Na3InP2O8 (space group C2/m), Sn substituting for P, 1 in 8
functional: DFT-LDA
net magnetic moment of the simulation cell (spin only): 1.001 μ_B
maximum spin magnetic moment on a single atom: 0.499 μ_B